First-principles data

## CaGa2P2 (P63/mmc)
a fit to the RPA's screening (on r²SCAN's bands) results
screening parameter: 1.24 Å⁻¹

## KClO3 (I-42m)
a fit to the RPA's screening (on r²SCAN's bands) results
screening parameter: 1.38 Å⁻¹

## YBeBO4 (I-4)
a fit to the RPA's screening (on r²SCAN's bands) results
screening parameter: 1.50 Å⁻¹

## defect chalcopyrite ZnAl2Se4
a fit to the RPA's screening (on r²SCAN's bands) results
screening parameter: 1.20 Å⁻¹

## MgCN2 (I-42d)
a fit to the RPA's screening (on r²SCAN's bands) results
screening parameter: 1.31 Å⁻¹

## Na4CdO3 (Imm2)
a fit to the RPA's screening (on r²SCAN's bands) results
screening parameter: 1.20 Å⁻¹

## GaAs
a fit to the RPA's screening (on r²SCAN's bands) results
screening parameter: 1.20 Å⁻¹

## P2O5 (C2)
a fit to the RPA's screening (on r²SCAN's bands) results
screening parameter: 1.42 Å⁻¹